DFT results

Task: estimate the hybrid DFT (HSE06) result for a substitutional Pd impurity at the In site (PdIn) in InP (indium monophosphide) (energetically preferred configuration in each charge state) (remark: the spin is unsure).
Answer: (0/-1) charge transition level above the VBM at -1.5% hydrostatic volume change 0.706 eV, (0/-1) charge transition level above the VBM at +1.5% hydrostatic volume change 0.714 eV, defect level (0/-1) above E<sub>v</sub> with -2% biaxial strain in the (001) plane, in the energetically preferred orientation 0.530 eV, defect level (0/-1) above E<sub>v</sub> with +2% biaxial strain in the (001) plane, in the energetically preferred orientation 0.517 eV, thermodynamic transition level (0/-1) relative to the valence band maximum, uniaxial stress along [110] giving -1% strain, energetically preferred orientation 0.642 eV and thermodynamic transition level (0/-1) relative to the valence band maximum, uniaxial stress along [110] giving +1% strain, energetically preferred orientation 0.627 eV

Task: estimate the hybrid DFT (HSE06) result for a substitutional Be impurity at the Ga site complexed with a substitutional Ti impurity at the Ga site (BeGa–TiGa) in beta-gallium sesquioxide (energetically preferred configuration in each charge state) (remark: the supercell may bias an open shell's anisotropy; its two charges lie on unlike sites or axes; not checked against measurements).
Answer: (+1/0) charge transition level above the VBM at -1.5% hydrostatic volume change 0.654 eV, (+1/0) charge transition level above the VBM at +1.5% hydrostatic volume change 0.691 eV, Fermi level above E<sub>V</sub> at which the stable charge state changes between +1 and 0, with -2% biaxial strain in the (001) plane 0.673 eV, Fermi level above E<sub>V</sub> at which the stable charge state changes between +1 and 0, with +2% biaxial strain in the (001) plane 0.581 eV, ε(+1/0) − E<sub>VBM</sub> under [100] uniaxial stress at -1% strain 0.692 eV and ε(+1/0) − E<sub>VBM</sub> under [100] uniaxial stress at +1% strain 0.654 eV